Computed values

- Ru(0001) with 1 ML of H in fcc sites, reacted XeF2 (split into Xe (with no bond to the surface), F (on Ru) and HF (with H from the slab, with no bond to the surface)), at a coverage of 0.99/nm²: r2SCAN on r2SCAN+rVV10 geometries (remark: other products may be lower) WF after adsorption 5.69 eV
- Mo(110) (clean surface), intact adsorbed HfCp(NMe2)3, at a coverage of 0.89/nm²: r2SCAN on r2SCAN+rVV10 geometries WF after adsorption 3.00 eV